| Compound | Symmetry | Case | Functional | Remark | E_surf [J/m^2] |
|---|---|---|---|---|---|
| AgCr2S4 | C2/m | (001) surface plane, t_film = 10.5 Å | PET-OMat-S (machine-learned potential) | - | 0.66 |
| LaYAuZn | P4mm | (110) surface, 5.1 Å film | vdW-DF-C09 | doubtful: it includes the strain energy of another functional's geometry | 1.40 |
| ordered RhIn0.2Al0.8 | P4/mmm | (101) surface plane, t_film = 8.7 Å | r²SCAN+D3(BJ)-ATM | - | 2.71 |
| BiGa3 | P63/mmc | (0001) surface plane, t_film = 6.9 Å | PBEsol | - | 0.49 |
| GaAu | Pnma | (100) surface plane, t_film = 12.1 Å | PBEsol+D3 | doubtful: it includes the strain energy of another functional's geometry | 1.51 |
| Ni8Ta5 | R-3m | (10-11) surface plane, t_film = 4.1 Å | HSE06 | doubtful: it includes the strain energy of another functional's geometry | 2.51 |
| Cu7Pd2 | P-31m | (0001) surface plane, t_film = 12.5 Å | r2SCAN | - | 1.68 |
| CrMo4W4 | Fmmm | (110) surface plane, t_film = 8.0 Å | PBEsol | - | 3.64 |
| CaSrGe | F-43m | (110) surface plane, t_film = 7.8 Å | PBEsol+D3(BJ) | doubtful: it includes the strain energy of another functional's geometry | 0.96 |
| Ti5WCo4 | P4/mmm | (110) surface, 8.5 Å film | HSE06 | doubtful: it includes the strain energy of another functional's geometry | 2.09 |
| In3Ga2Te3Se2 | I4/mmm | (100) surface, 6.2 Å film | PET-OMat-S (machine-learned potential) | - | 0.23 |
| BiSc5Se4 | Immm | (100) surface plane, t_film = 7.8 Å | HSE06 | doubtful: it includes the strain energy of another functional's geometry | 0.77 |
| Rh2In2Sn | P4/mbm | (100) surface, 7.1 Å film | vdW-DF-cx | doubtful: it includes the strain energy of another functional's geometry | 1.46 |
| Sn5Se4 | P21/c | (010) surface plane, t_film = 11.4 Å | LDA | doubtful: it includes the strain energy of another functional's geometry | 0.54 |
| TiBa2S3Se | Immm | (010) surface plane, t_film = 12.2 Å | SG4 | doubtful: it includes the strain energy of another functional's geometry | 0.43 |
| NbW2TiO8 | Imm2 | (010) surface plane, t_film = 6.9 Å | PBEsol | - | 1.11 |
| GaCa2Si | Amm2 | (110) surface plane, t_film = 8.9 Å | MS-B86bl | doubtful: it includes the strain energy of another functional's geometry | 0.78 |
| ScCoH3 | Cmcm | (100) surface, 5.2 Å film | PET-OMat-S (machine-learned potential) | - | 1.47 |
| Sr4Bi2O | I4mm | (100) surface, 9.9 Å film | PBEsol | - | 0.70 |
| SrInAlGe2 | P3m1 | (11-20) surface, 4.4 Å film | PBEsol | - | 0.73 |
| Rh2Ru | P-3m1 | (11-20) surface plane, t_film = 5.3 Å | optB86b-vdW | doubtful: it includes the strain energy of another functional's geometry | 3.09 |
| Ir2BaAs2 | I4/mmm | (100) surface plane, t_film = 6.1 Å | r2SCAN | - | 1.05 |
| In3P2As | Pmn21 | (100) surface plane, t_film = 6.3 Å | PBEsol | - | 0.67 |
| HfTiV2O8 | Cmmm | (100) surface, 9.7 Å film | PBEsol | - | 0.83 |
| ordered In0.6Ga0.4P | C2 | (100) surface plane, t_film = 18.0 Å | PBEsol | - | 1.10 |
| Mo2V | Cmcm | (010) surface plane, t_film = 19.5 Å | PBEsol | - | 3.18 |
| Ca2Pd3Sb2 | C2/m | (100) surface, 14.9 Å film | HSE06 | doubtful: it includes the strain energy of another functional's geometry | 0.74 |
| GaCuGe | F-43m | (110) surface plane, t_film = 4.1 Å | r²SCAN+SOC | doubtful: it includes the strain energy of another functional's geometry | 0.86 |
| Sn2CaTe3 | P-3m1 | (11-20) surface plane, t_film = 11.1 Å | r2SCAN | - | 0.44 |
| BaCu2Si | Pmmn | (100) surface, 12.5 Å film | HSEsol+SOC | doubtful: it includes the strain energy of another functional's geometry | 0.93 |
| Ga3Pt2Mg4 | C2/m | (110) surface plane, t_film = 8.1 Å | r2SCAN | - | 1.24 |
| FeSb2O6 | P42/mnm | (100) surface plane, t_film = 7.0 Å | r2SCAN | - | 1.28 |